DFT results

Formula	Symmetry	System	Method	Remark	Result	experiment
Ag3In3GaSb	Pm	-	r²SCAN	-	atomic volume 23.0 Å³/atom	-
ordered Si<sub>0.5</sub>Ge<sub>0.5</sub>	R-3m, No. 166	biaxial ε<sub>∥</sub> = +0.5%, (0001) plane	PBEsol	-	E(ε) − E(0) 0.654 meV/atom; mean in-plane normal stress in the tension-positive convention 0.956 GPa	-
Pd5Ga3	Pbam	-	PBE	-	enthalpy of formation -0.62 eV per atom	-
NbWSi<sub>4</sub>	Amm2, No. 38	biaxial ε<sub>∥</sub> = +0.75%, (010) plane	PBEsol	-	density of states within about 0.2 eV of the Fermi energy 0.603 states/eV per atom	-
rhombohedral TiBiFe2O6	R3	-	LDA	not the ground state	density of states within about 0.2 eV of the Fermi energy 0.692 states/eV per atom; spin polarisation of the electronic states near the Fermi level -75.33 %; maximum local spin moment 3.744 Bohr magnetons	-
2H-CuGaO2	P63/mmc	-	GW (G0W0@PBE)	-	theoretical bandgap energy 2.16 eV	CuGaO2 (delafossite): optical gap = 3.6 eV (direct absorption edge)
InGa2P3	P3m1	+1% biaxial strain in the (0001) plane	PBEsol	-	theoretical smallest direct gap 0.881 eV	-
HfGeO<sub>4</sub>	Pmn2<sub>1</sub>, No. 31	-	PBEsol	-	mass density 4.923 g/cm3; nearest-neighbor distance averaged over all atoms 1.828 angstrom; cell parameter a 3.834 angstrom; b-axis length 6.149 angstrom; c-axis length 9.017 angstrom; average distance from the Ge site to its 5 nearest neighbors 1.855 angstrom	-
ordered Ta<sub>0.25</sub>Nb<sub>0.75</sub>P	Pmm2, No. 25	-	PBE	without LO-TO splitting	maximum zone-center phonon frequency (no LO-TO splitting) 386 cm⁻¹	-
Fe<sub>6</sub>CuSn<sub>4</sub>	R-3m, No. 166	-	LDA	-	net magnetization 1.10 μB/atom	-
PbSnO<sub>2</sub>Se	I4mm, No. 107	-	SevenNet-0 (machine-learned potential)	-	enthalpy of formation -0.92 eV per atom	-
ordered Ga<sub>0.2</sub>Al<sub>0.8</sub>Sb	R3m, No. 160	-	PBEsol	doubtful	relative permittivity ε<sub>r</sub> (electronic contribution, averaged over directions) 12.97; n<sub>∞</sub> (orientational average) 3.602	-